Computed values

* amorphous InGaZnO4 with a low mass density of 5.53 g cm⁻³, Zn atom (bonded to 4 O; 3.50 Å from the defect) at interstitial H (charge -1; as H on metal; nearest metals Ga at 1.6 Å, Zn at 2.0 Å, Ga at 2.6 Å, Zn at 3.1 Å and In at 3.2 Å): r2SCAN (remark: not checked against measurements; a learned potential made the glass; usually not the lowest form at this charge; without the cell's charged background, about 0.2 eV higher per unit of positive charge; with the core hole its sign may differ) initial-state ΔBE(Zn 1s) vs. the Zn mean in the defect-free film -0.05 eV, initial-state chemical shift of the Zn 1s XPS binding energy from the same atom's defect-free value -0.23 eV
* amorphous In-Zn oxide (In:Zn = 1:3), Zn atom (bonded to 4 O; 3.06 Å from the defect) at an O vacancy (charge +2; the missing O was bonded to 1 In and 3 Zn; nearest metals In at 2.1 Å, Zn at 2.3 Å, Zn at 2.7 Å, Zn at 3.1 Å and Zn at 3.2 Å): r2SCAN (remark: not checked against measurements; a learned potential made the glass; without the cell's charged background, about 0.2 eV higher per unit of positive charge; with the core hole its sign may differ) initial-state ΔBE(Zn 1s) vs. the Zn mean in the defect-free film 0.33 eV, initial-state chemical shift of the Zn 1s XPS binding energy from the same atom's defect-free value 0.16 eV